{"formula": "Mn at the Σ5 (310)/[001] symmetric tilt GB in body-centred cubic Mo", "case": "lowest-energy interstitial site, one solute atom per 0.78 nm²", "xc": "r²SCAN", "remark": "this method missed its lab check", "energy of the segregated solute minus that of the solute on a substitutional site in bulk Mo [eV]": 0.83}